Sb-substituted Si3Ge (P-4m2, 1.04% of Si atoms replaced, dopant density 3.8×10²⁰ cm⁻³), ordered alloy, periodic neutral dopants, site beside 2 Si and 2 Ge, undoped r2SCAN lattice, site symmetry mm2 / r2SCAN meta-GGA (remark: not checked against measurements; another form is close in energy, and other methods may prefer it) / interatomic distance from Sb averaged over its first nearest neighbors (1NN) 2.583 Å / shortest Sb nearest-neighbor distance 2.562 Å / longest bond distance from Sb to its first coordination shell 2.604 Å / displacement of the Sb atom from its ideal lattice site 0.01 Å / avg. NN bond length of the replaced host atom (undoped) 2.379 Å